Computed values

nickel iron nitride Ni$_2$Fe$_2$N [P4/mmm]
functional: MACE-MPA-0 (machine-learned potential)
formation energy: -0.07 eV per atom

ordered Sn$_{0.5}$Si$_{1.5}$GeC [P3m1]
functional: LDA
remark: doubtful: it includes the strain energy of another functional's geometry
formation energy: 0.21 eV per atom

spinel CdSc$_2$S$_4$
functional: optB88-vdW
formation energy: -1.85 eV per atom

NbRh3 [Pm-3m]
functional: r2SCAN
formation energy: -0.57 eV per atom